Calculated properties

Ag2MgSnS4 (P-42m) by DD-RSH-CAM with spin-orbit coupling → computed E<sub>gap</sub> 2.1 eV
cubic K<sub>2</sub>Sn<sub>2</sub>O<sub>3</sub> by perturbation theory (r2SCAN) → ε<sub>∞</sub> used in AMSET 4.7
Mo2As2O9 (Pbcn) by r2SCANh → ε<sub>∞</sub> 4.57, lowest optical phonon frequency ω<sub>opt</sub>(Γ) 39 1/cm, highest zone-centre vibrational frequency including the LO shift 1047 1/cm
Sr3Y(BO3)3 (R-3) by HSE06 → formation enthalpy -3.0 eV/atom
Ho<sub>3</sub>GaS<sub>6</sub> (Cmc2<sub>1</sub>, no. 36) by r²SCAN (remark: 4f moments left out) → magnetic moment per atom 0.0 μB/atom
Y2Ge2O7 (P21/c) by r2SCAN with the gap of HSE06, with independent particles → film k at 365 nm 0.00, thin-film refractive index (n) at λ = 365 nm 1.84
beta-NaFeO2-type MgSiN<sub>2</sub>, temperature: 300, grain: 1000 by Boltzmann equation in PBEsol → average phonon thermal conductivity at 300 K from Boltzmann transport with the PBEsol functional 52.51 W/(m·K), phonon thermal conductivity κ<sub>ph</sub> in the direction where it is lowest, from the Boltzmann equation with the PBEsol functional at 300 K 47.92 W/(m·K), max/min anisotropy ratio of κ<sub>lat</sub> at 300 K from Boltzmann transport calculations using the PBEsol functional 1.15, average phonon linewidth-to-frequency ratio at 300 K from the Boltzmann transport equation with PBEsol 0.44 %, κ<sub>C</sub>/(κ<sub>P</sub> + κ<sub>C</sub>) at T = 300 K (PBEsol phonon BTE) 0.64 %, directionally averaged κ<sub>L</sub> at 300 K for 1000 nm grains from the PBEsol phonon BTE 40.30 W/(m·K); vs expt.: thermal conductivity = 21.9 W/(m K) (ceramic)
Eu<sub>2</sub>AsI (R-3m, no. 166), U: 5, valence: 2 by r2SCAN+U, with Eu²⁺ and U = 5 eV → uppermost filled 4f level position calculated with r2SCAN + Hubbard U -1.0 eV, bottom of the unoccupied 4f states (r2SCAN+U) 9.5 eV
CuSn4S8 (F-43m) by r²SCAN → attenuation length at a wavelength of 30.4 nm from time-dependent DFT 63.5 nm, attenuation length at a wavelength of 58.4 nm from time-dependent DFT 22.7 nm, reflectivity at 30.4 nm (TDDFT) 0.15 %, reflectivity at 58.4 nm (TDDFT) 6.2 %
SrIn<sub>2</sub>O<sub>4</sub> (Pnma, no. 62) by a fit to the RPA's screening (on r2SCAN's bands) → reciprocal screening length 1.42 Å⁻¹
V5GaC2 (Immm), (001) surface by r2SCAN+rVV10 → specific surface energy 2.7 J m⁻²
Zr<sub>4</sub>NbC<sub>4</sub> (I4/m, no. 87) by r²SCAN → incompressibility 198 GPa